amorphous gallium zinc oxide with an atomic Ga:Zn ratio of 1:1, Zn atom (neighbours O at 1.94, 1.97, 2.01 and 2.07 Å; nearest metal Ga at 2.94 Å; 2.45 Å from the defect) at interstitial H (charge 0; as H on metal; nearest metals Zn at 1.7 Å, Zn at 2.4 Å, Ga at 2.6 Å, Zn at 2.9 Å and Ga at 3.0 Å) by r2SCAN (remark: a learned potential made the glass; the isotropic part lacks core polarization; this form is never the stable one in HSE06) -> ⁶⁷Zn isotropic hyperfine parameter A_iso -8.4 MHz, smallest-magnitude principal value of the ⁶⁷Zn hyperfine tensor -6.4 MHz, principal ⁶⁷Zn hyperfine coupling constant of intermediate magnitude -8.3 MHz, ⁶⁷Zn hyperfine principal value (largest in magnitude) -10.4 MHz